a-InGaZnO4 model prepared by cooling at 3 K/ps, Ga atom (bonded to 4 O; 3.83 Å from the defect) at an O vacancy (charge +2; the missing O was bonded to 1 In and 2 Ga; nearest metals Ga at 2.2 Å, In at 2.5 Å, Ga at 2.7 Å, Ga at 3.2 Å and In at 3.7 Å) by HSE06 on r²SCAN geometries (remark: such values missed their lab check; a learned potential made the glass; includes a lasting rearrangement of the glass) => quadrupole coupling C_Q of ⁷¹Ga -24.6 MHz
amorphous-phase Ga2O3, Ga atom (bonded to 5 O; 3.69 Å from the defect) at interstitial H (charge -1; as H on metal; nearest metals Ga at 1.6 Å, Ga at 2.8 Å, Ga at 2.9 Å, Ga at 3.0 Å and Ga at 3.2 Å) by DFT-r2SCAN (remark: such values missed their lab check; a learned potential made the glass; usually not the lowest form at this charge) => quadrupole coupling C_Q of ⁷¹Ga -9.9 MHz, field-gradient asymmetry η 0.32